Computed values

GGA-PBE gives ordered AlP0.4As0.6 (R3m) an a of 3.988 Å, a unit-cell parameter c of 48.85 Å, a ρ_calc of 3.122 g/cm3, a mean NN distance of 2.422 Å and a shortest interatomic distance of 2.387 Å.
PBE+D3(BJ) predicts that Vac_W⁰ in tungsten disulfide (P6_3/mmc) (W-rich environment, 24 atoms per supercell) has a ΔEf of 6.45 eV.
r²SCAN gives the (11-20) surface of TaSi3C4 (P3m1) (6.3-Å-thick slab) an ionisation energy of 4.66 eV.
revPBE+D3(BJ) gives spinel MgIn2O4 (Fd-3m) an average electron effective mass of 0.26 m0.